optB88-vdW//rev-vdW-DF2 gives the elementary step CH3NCH2O* + * → CH3NCHO* + H* on Cu(111) (remark: not checked against measurements) a reaction energy (each species adsorbed separately) of -0.72 eV.